{"formula": "S_Si with additional H near the SiO2/Si(001) interface of model 3", "case": "3.7 Å into the Si from interface 1", "xc": "HSE06 hybrid DFT", "remark": "one site in one model; one charge is only metastable; this method missed its lab check", "trap energy ET − EV for the +1/0 transition, referenced to the Si valence band [eV]": 1.19, "trap energy ET − EV for the 0/-1 transition, referenced to the Si valence band [eV]": 1.25}
{"formula": "V_Si with 2 H atoms added, near the interface of Si3N4 on Si(001)", "case": "1.2 Å into the Si from interface 1", "xc": "HSE06 hybrid DFT", "remark": "one site in one model; one charge is only metastable; this method missed its lab check", "trap energy ET − EV for the -1/-2 transition, referenced to the Si valence band [eV]": 1.51}
{"formula": "interstitial C near the interface of HfO2/SiO2 on Si(001) (model 2)", "case": "0.1 Å into the amorphous SiO2 from interface 3, the second interface of SiO2 with HfO2, bonded to 2 O + 1 Si at charge +2, bonded to 1 Hf + 1 O + 1 Si at charge -1", "xc": "TASK", "remark": "one site in one model; a metastable level in HSE06; includes a wider rearrangement of the stack; not converged with the cell's size; the same calculation in HSE06 missed its lab check", "trap energy ET − EV for the +2/+1 transition, referenced to the Si valence band [eV]": 0.49}
{"formula": "O vacancy close to the Si(001)/Si2N2O interface", "case": "0.3 Å into the amorphous Si2N2O from interface 1, at a site bonded to 2 Si", "xc": "HISS", "remark": "one site in one model; a metastable level in HSE06; includes a wider rearrangement of the stack; the carrier is trapped on other atoms nearby; the same calculation in HSE06 missed its lab check", "trap energy ET − EV for the +1/0 transition, referenced to the Si valence band [eV]": 0.15}